[r²SCAN] Al2TaW3 (space group P4/mmm): electronic density of states near the Fermi level (within about 0.2 eV) = 0.676 states/eV per atom
[r²SCAN] AlN4Sc3 (space group I4/mmm) (remark: without LO-TO splitting): highest Γ-point phonon frequency = 610 cm-1